Computed values

crystal; space group; system; method; average transverse strain [%]
TiSSe; P-3m1; uniaxial strain ε = -2% along [1-100]; PBE+D3(BJ); 0.402
Nb3VSe6; P6322; uniaxial strain ε = +0.75% along [1-100]; GGA-PBEsol; -0.176
CoZrP2; P4/nmm; uniaxial strain ε = +3% along [001]; GGA-PBE; -0.760
matlockite-type BaFI; P4/nmm; -2.25% uniaxial strain along [110]; GGA-PBE; 2.544
Ga2Al2BP5; R3m; -3% uniaxial strain along [11-20]; GGA-PBE; 0.691
HfNb2N3; I4/mmm; uniaxial strain ε = -2% along [001]; GGA-PBEsol; 0.300
α-Ga2O3; R-3c; +2% uniaxial strain along [0001]; GGA-PBEsol; -0.452
Pd2Si; P-62m; +1.2% uniaxial strain along [1-100]; r²SCAN; -0.528
SnSi6C7; R3m; -2.4% uniaxial strain along [0001]; GGA-PBEsol; 0.301
NiAgIn; P3m1; uniaxial strain ε = +1% along [1-100]; GGA-PBEsol; -0.455
NaInBr4; P3m1; uniaxial strain ε = -1% along [11-20]; PBE+D3(BJ); 0.375
YLuO3; P63/mmc; uniaxial strain ε = -1.2% along [0001]; GGA-PBEsol; 0.271
Ga2SeS; P-6m2; uniaxial strain ε = +1% along [1-100]; PBE+D3(BJ); -0.226
La3FeAl2O9; P4/mmm; uniaxial strain ε = +3% along [001]; GGA-PBE; -0.508
InGa2Al3N6; P3m1; uniaxial strain ε = -1% along [0001]; GGA-PBEsol; 0.232
ferroelectric lithium niobate; -; uniaxial strain ε = +1.2% along [0001]; GGA-PBE; -0.288
Ga2AlSbAs2; P3m1; uniaxial strain ε = -1% along [11-20]; GGA-PBE; 0.254
MgZn4S4Se; R3m; +1.5% uniaxial strain along [0001]; GGA-PBE; -0.357
ScBiMn2O6; R3; uniaxial strain ε = +1.2% along [0001]; GGA-PBEsol; -0.296
hcp Ag; P63/mmc; -0.5% uniaxial strain along [0001]; GGA-PBE; 0.152
hafnium oxide; P42/nmc; uniaxial strain ε = +2% along [001]; GGA-PBEsol; -0.208
alpha-lithium aluminate; -; uniaxial strain ε = +1.6% along [1-100]; GGA-PBE; -0.255
WMo3S4Te4; P3m1; uniaxial strain ε = -0.75% along [11-20]; rev-vdW-DF2; 0.153
WMoSe2Te2; P3m1; uniaxial strain ε = -0.8% along [1-100]; PBE+D3(BJ); 0.142